Simulation summary

* clean (0001) facet of Ru, reaction Ru(cymene)(chd) → Ru(cymene)* + chd* (Ru(cymene)(chd) = (1,3-cyclohexadiene)(p-cymene)ruthenium) at a full inhibitor layer of aniline (bound by aniline → C6H6N* + ½ H2; 1.9 per nm²), lateral cell area: 1.57 nm²: optB88-vdW//r²SCAN+rVV10 (remark: not checked against measurements; a spectator ligand has slipped on or left its metal; from a constrained structure, not a true saddle; its electronic state is in doubt) transition-state energy relative to the separated reactants 1.25 eV, transition-state energy relative to the adsorbed state 2.56 eV, change in transition-state energy on inhibition, inhibited minus uninhibited, most favourable site on each surface 3.31 eV